When an N atom (bonded to 2 C and Sn; one of 3 alike) of intact adsorbed Sn(NMe2)4 on α-cristobalite SiO2(101) with 4.9 F per nm² (coverage 0.61 per nm²) is calculated with r²SCAN ΔSCF on r²SCAN+rVV10 geometries (remark: not checked against measurements), the N 1s core-level shift relative to N bonded to 2 C and Sn in gas-phase Sn(NMe2)4 is 0.81 eV, the initial-state N 1s binding-energy shift vs. N bound to 2 C and Sn in gas-phase TDMASn is 1.49 eV and the ΔE_FS, final-state part of the N 1s CLS referenced to N bound to 2 C and Sn in gaseous Sn(N(CH3)2)4 is -0.68 eV.